First-principles data

CHGNet 0.3.0 (machine-learned potential) gives GaZnRuIr in F-43m (+2% biaxial strain in the (110) plane, other dimensions held) a strain energy per atom of 13.49 meV atom⁻¹ and a mean in-plane normal stress in the tension-positive convention of 6.865 GPa. r²SCAN+D3(BJ) predicts that ReMoTaSe6 in Cm has a shortest Ta–neighbor distance in the first coordination shell of 2.554 angstrom and a d_max from Ta to its first coordination shell of 2.574 angstrom. DD-PBE0 predicts that ordered TiRhAs0.25P0.75 in P-43m has a theoretical band-gap energy of 1.17 eV. rVV10 predicts that Pb2GeCl6 in R-3m has a cell volume per atom of 29.2 Å³/atom. r²SCAN+D3(BJ) gives YIn2BiTe6 in Cm a density of 6.373 g/cm3, an average nearest-neighbor distance ⟨dNN⟩ of 2.938 angstrom, a lattice parameter a of 21.16 angstrom, a lattice parameter b of 4.273 angstrom, a c of 7.563 angstrom and an interaxial angle β in the conventional cell of 99.71 deg. DD-r²SCANH predicts that Ba4AsI5 in Immm has a theoretical band-gap energy of 2.74 eV. PBEsol+SOC gives Fe3C in R-3c (spins parallel) a total magnetic moment per atom of 1.30 μB per atom. In the lab, Fe3C (cementite, Pnma) shows a saturation moment per atom of 1.2 μB (291 K, average per Fe atom at 18 C). HSE predicts that RaSrCaFeSe6 in F-43m has a theoretical band-gap energy of 0.00 eV. GGA-PBEsol predicts that Cu6MoO8 in Pm-3 has a cell volume per atom of 10.7 Å³/atom. MACE-MPA-0 (machine-learned potential) predicts that CoTiSr4O8 in Cmmm (at 8 GPa) has a cell volume per atom of 12.7 Å³/atom. BEEF-vdW predicts that Ni2Ru4Lu5La in I4/mmm has a cell volume per atom of 19.3 Å³/atom. r²SCAN predicts that Au6GeSO8 in I41/amd (on the lattice of Ag6GeSO8) has an average nearest-neighbor distance ⟨dNN⟩ of 1.884 angstrom and a d_avg (Au site to first-shell neighbours) of 2.399 angstrom. DD-r²SCANH gives Li2MgSiS4 in I-42m a theoretical band-gap energy of 5.11 eV. GAM gives CdGeS2 in P4/mmm a formation energy of -0.21 eV atom⁻¹. MACE-MPA-0 (machine-learned potential) predicts that Ru3PdCo12 in P-6m2 has a cell volume per atom of 11.9 Å³/atom. GLLB-SC gives BaAg2SiO3Se in Cmm2 (+2% biaxial strain in the (100) plane) a theoretical band-gap energy of 0.73 eV.